Crystal & Space group & System & Method & Remark & Result \\
\hline
Zn$_{2}$RbCsP$_{2}$ & P$\bar{3}$m1, No. 164 & - & DFT-PBEsol & doubtful & static dielectric constant ε$_{0}$ 13 \\
Sn$_{2}$Rh$_{3}$Sr & P6mm, No. 183 & in the CaRh$_{3}$Sn$_{2}$ lattice & DFT (r2SCAN) & - & ⟨d$_{NN}$⟩ 2.731 angstrom; average of the 6 shortest interatomic distances from the Sr site 3.196 angstrom \\
Hg$_{7}$S$_{2}$Se$_{3}$Te$_{2}$ & R3m, No. 160 & - & Stillinger-Weber (force field) & - & G$_{H}$ 17.04 GPa; Hill-averaged Young's modulus 45.99 GPa; elastic stiffness constant C$_{11}$ 72.93 GPa; elastic stiffness constant C$_{12}$ 39.01 GPa; elastic stiffness constant C$_{13}$ 37.91 GPa; elastic stiffness constant C$_{33}$ 82.38 GPa \\
ZrMo2O8 & Pmn21 & +0.8% biaxial strain in the (001) plane & hybrid DFT (HSE06) & - & computed E$_{gap}$ 4.7 eV \\
TiNbNi2Zn2 & P-3m1 & at 5 GPa & DFT (r2SCAN) & - & lattice parameter a 4.216 angstrom; length of lattice vector c 5.062 angstrom; density ρ 8.288 g/cm3; ⟨d$_{NN}$⟩ 2.467 angstrom; shortest Zn–neighbor distance in the first coordination shell 2.435 angstrom; longest Zn–neighbour distance in the first coordination sphere 2.763 angstrom \\
spinel zirconium(IV) nitride & - & - & DFT (r2SCAN) & - & E$_{form}$ -1.8 eV atom⁻¹ \\
BaKSb & F$\bar{4}$3m, No. 216 & - & DFT (r2SCAN) & - & density ρ 3.530 g/cm3; ⟨d$_{NN}$⟩ 3.572 angstrom; lattice parameter a 8.248 angstrom; average of the 8 shortest interatomic distances from the Sb site 3.572 angstrom \\
W2Co3Al & Cmmm & - & PET-OMat-S (machine-learned potential) & - & bulk modulus B 235 GPa \\